| crystal | space group | method | result |
|---|---|---|---|
| TaNiTe5 | Cmcm | r²SCAN+rVV10 | density 7.80 g/cm³; energy above competing phases -21 meV/atom; cohesive energy 4.01 eV/atom; states at Fermi level 0.27 per eV per atom |
| ZnAg2SiTe4 | I-4, #82 | r²SCAN+rVV10 | density 5.80 g/cm³; energy above competing phases 1 meV/atom; cohesive energy 3.05 eV/atom |
| ordered RhIn0.75Al0.25 | P4/mmm, #123 | r2SCAN | density 10.39 g/cm³; energy above competing phases 16 meV/atom; cohesive energy 4.73 eV/atom; states at Fermi level 0.28 per eV per atom |
| CaV2O4 | Pnma | r²SCAN+rVV10 | density 4.69 g/cm³; energy above competing phases -57 meV/atom; cohesive energy 6.29 eV/atom |
| V3N2 | Pmn21 | r2SCAN | density 6.18 g/cm³; energy above competing phases 79 meV/atom; cohesive energy 5.84 eV/atom; states at Fermi level 0.50 per eV per atom |
| Hf15SiO32 | P-4m2 | r²SCAN+rVV10 | density 10.25 g/cm³; energy above competing phases 59 meV/atom; cohesive energy 7.85 eV/atom |
| rock-salt ScSb | Fm-3m | PBEsol | density 5.67 g/cm³; energy above competing phases -122 meV/atom; states at Fermi level 0.19 per eV per atom |
| V4Zn2O9 | C2/c, #15 | r²SCAN+U | density 5.12 g/cm³; energy above competing phases 42 meV/atom |
| Pt2MnSc | P4/mmm, #123 | r2SCAN | density 12.77 g/cm³; energy above competing phases -8 meV/atom; cohesive energy 5.70 eV/atom; states at Fermi level 0.30 per eV per atom |
| C4H2O3Cl2 | P-1, #2 | r²SCAN+rVV10 | density 1.98 g/cm³; energy above competing phases 232 meV/atom; cohesive energy 4.81 eV/atom |
| SnAlCuSe4 | I-4, #82 | r²SCAN+rVV10 | density 5.07 g/cm³; energy above competing phases 11 meV/atom; cohesive energy 3.76 eV/atom |
| ordered GeSe0.5S0.5 | P21/m, #11 | r²SCAN+rVV10 | density 4.76 g/cm³; energy above competing phases 30 meV/atom; cohesive energy 3.72 eV/atom |